Calculated properties

Compound	Case	Theory	Nearest-neighbor Zr-F distance (charge state -2) [Å]	Distance of the Zr atom from the lattice site, charge -2 [Å]	Nearest-neighbor Zr-F distance (charge state -3) [Å]	Distance of the Zr atom from the lattice site, charge -3 [Å]
rhombohedral AlF₃	Zr on the Al site	DD-RSH-CAM	2.01	0.61	2.00	0.68